Computed values

4H-carborundum (P63mc), Zn_{Si} defect, 4H structure, hexagonal Si lattice site, charge-neutral, spin moment 2 μB by HSE06 (partly with r²SCAN force constants) + T-matrix (remark: not checked against measurements; leaves out scattering by the defect's spin or reorientation; rough, as its electronic state depends on the k-points) -> phonon frequency at the scattering resonance 4.6 THz